DFT results

A Co atom (bonded to H, 5 C and Co) of intact adsorbed dicobalt hexacarbonyl tert-butylacetylene on Ir(111), with a quarter layer of O in fcc hollows (2×2) (coverage 0.98 per nm²) was studied in RPBE ΔSCF on r2SCAN+rVV10 geometries (remark: its lab check passed, but had no case like this; its calibration, in a metal, may not carry over; at best metastable, as a reacted form is lower; less sure for a transition metal in a compound), where its Co 2p3/2 core-level binding energy (CLBE, Fermi-level reference, aligned to one measured peak) equals 780.34 eV.